First-principles data

According to transition-state theory on HSE06-D3(BJ)//r²SCAN+rVV10, the reaction C4H9S* → C4H8 + S* + H* at a full inhibitor layer of butanethiol (bound by BuSH + F* → C4H9S* + HF; 4.2 per nm²) on a-HfO2 with 6.7 F/nm² (1.19 nm² supercell) (remark: r2SCAN+rVV10 missed its lab check on layers' densities and losses; one patch of a glass that a learned potential made; the loss may only thin the layer; the slab has a lower form) has a log10 of the net rate per site in s⁻¹, ignoring competing reactions (150 °C) of -14.2, a log10 of the net rate per site in s⁻¹, ignoring competing reactions (250 °C) of -8.9, a log10 of the net rate per site in s⁻¹, ignoring competing reactions (350 °C) of -5.4 and a log10 of the net rate per site in s⁻¹, ignoring competing reactions (450 °C) of -2.8.
At the rev-vdW-DF2//r²SCAN+rVV10 level, tetrakis(dimethylamido)hafnium adsorbed on a full inhibitor layer of (diethylamino)trimethylsilane (bound by SiMe3(NEt2) → SiC7H18N* + ½ H2; 1.9 per nm²), less one molecule per cell, on clean Ru(0001) (1.57 nm² supercell) (remark: not checked against measurements; the inhibitors move aside, over an unknown barrier) shows a molecular adsorption energy (negative if bound) of -2.81 eV.